{"formula": "amorphous In-Zn oxide (In:Zn = 2:1)", "case": "O atom (bonded to 3 In; 3.09 Å from the defect) at an O vacancy holding one H (charge +1; as H on metal; the missing O was bonded to 4 In; nearest metals In at 2.1 Å, In at 2.2 Å, In at 2.4 Å, In at 2.8 Å and Zn at 3.7 Å)", "xc": "LAK on r2SCAN geometries", "remark": "such values missed their lab check; a learned potential made the glass; the structure isn't a minimum in HSE06", "quadrupole coupling C_Q of ¹⁷O [MHz]": 4.14}
{"formula": "amorphous indium-gallium oxide (1:2 In:Ga)", "case": "Ga atom (bonded to 4 O; 1.79 Å from the defect) at an O vacancy (charge +2; the missing O was bonded to 1 In and 3 Ga; nearest metals Ga at 1.8 Å, Ga at 2.3 Å, In at 2.8 Å, Ga at 3.2 Å and Ga at 3.5 Å)", "xc": "r2SCAN", "remark": "not checked against measurements; a learned potential made the glass; without the cell's charged background, about 0.2 eV higher per unit of positive charge; with the core hole its sign may differ", "initial-state Ga 1s binding-energy shift (relative to its element's mean in the defect-free film) [eV]": 0.32, "initial-state Ga 1s binding-energy shift (relative to the same atom without the defect) [eV]": -0.03}